Simulation summary

At the DFT-r2SCAN level, CoAl [Pm-3m] (in compression along [110], other stresses relaxed) (remark: run without spin, though a magnetic state lies lower at the highest stress) shows a compressive Cauchy stress at a compressive strain of 12% of 33.3 GPa, a compressive Cauchy stress at a compressive strain of 13% of 32.9 GPa and a compressive Cauchy stress at a compressive strain of 14% of 31.3 GPa.